Simulation summary

At the SevenNet-0 (machine-learned potential) level, LaLuAl2O6 in I-42m (remark: without LO-TO splitting) shows a top optical phonon of 739 cm⁻¹.

According to DFT (LDA), Li2TaNbO6 in C2 has a lowest optical phonon at the zone centre (negative if imaginary) of 64.99 cm⁻¹.

According to DFT-PBE, BaPbTeSe in R3m (-0.5% uniaxial strain parallel to [0001]) has a lattice constant a of 4.707 Å, a lattice constant c of 22.84 Å, a density of 6.265 g/cm³, a mean distance to the nearest neighbour of 3.251 Å, a shortest distance from Pb to its first shell of neighbours of 3.238 Å and a longest distance from Pb to its first shell of neighbours of 3.268 Å.

According to DFT-PBE, Fe2Co21B6 in Fm-3m has an energy of formation of -0.17 eV per atom.

At the DFT-PBEsol level, Sn2HfRuO6 in Fm-3m shows a density of 7.981 g/cm³, a mean distance to the nearest neighbour of 2.136 Å, a lattice constant a of 7.990 Å and a mean distance from the Ru site to its 6 nearest neighbours of 1.952 Å.

At the DFT (r2SCAN) level, PbMg3S4 in R3m shows a calculated smallest direct gap of 1.935 eV.

At the PET-OMat-S+D3(BJ) (machine-learned potential) level, gray selenium (Se) (remark: without LO-TO splitting) shows a top optical phonon of 208 cm⁻¹. In the lab, it shows a highest zone-centre phonon of 237 cm⁻¹ (trigonal, A1 Raman).

According to PET-OMat-S (machine-learned potential), ordered InP0.2As0.4Sb0.4 in Cm has a bulk modulus of 44 GPa.

According to DFT-PBEsol, LiSrTiH6 in F-43m (uniaxial ε_[111] = -3%, ε⊥ = 0) has a largest spin moment on one atom of 0.639 μB, an energy relative to the unstrained cell of 2.533 meV/atom and a uniaxial stress, positive in tension of -1.563 GPa.

According to GFN1-xTB (tight binding), ordered InP0.5As0.5 in P-4m2 (-2% uniaxial strain parallel to [001]) has a lowest optical phonon at the zone centre (negative if imaginary) of 31.32 cm⁻¹.

According to PET-MAD-S 1.6+D3(BJ) (machine-learned potential), CdHg2S3 in Cm (-3% (100) biaxial strain) has an energy relative to the unstrained cell of 11.27 meV/atom and a mean in-plane stress, positive in tension of -2.362 GPa.

According to PBE+U, Ba2WCrO6 in I4/mmm has a calculated gap between filled and empty bands at the mesh's k-points, which can be wider than the band gap (0 if under 0.1 eV) of 1.14 eV.

At the DFT (r2SCAN) level, GeSi2N4 in Pm (uniaxial ε_[010] = +3%, ε⊥ = 0) shows a calculated band gap of 3.81 eV.

At the DFT (r2SCAN) level, ordered LiInSnSb1.5As0.5 in Fmm2 (keeping the Li2Ag2Sn2Sb3As lattice) shows a density of states within about 0.2 eV of the Fermi level of 0.536 states/eV per atom.

According to DFT (r2SCAN), SrMnTaO5 in C2/c has a largest spin moment on one atom of 3.600 μB.

According to DFT-PBE, Ni2PI in R-3m has a density of states within about 0.2 eV of the Fermi level of 0.760 states/eV per atom and a mean Fermi velocity of 3.500 10⁵ m/s.